Calculated properties

bare CoSi2(111), ending in a Si-Co-Si trilayer, recoil ejection of Si from the surface, kick along the outward normal to the Si atom, which has 3 Si-Si and 3 Si-Co bonds to the surface and is outermost, 1.10 nm² cell at 0 K, one trajectory after a recoil of 6.962 eV
functional: r2SCAN molecular dynamics
kinetic energy of the Si along the normal (at 7.9 fs): 6.35 eV
kinetic energy of the Si along the normal (at 16.46 fs): 5.01 eV
kinetic energy of the Si along the normal (at 24.56 fs): 3.77 eV
kinetic energy of the Si along the normal (at 36.2 fs): 2.37 eV
kinetic energy of the Si along the normal (at 50.89 fs): 1.49 eV
kinetic energy of the Si along the normal (at 66.29 fs): 0.95 eV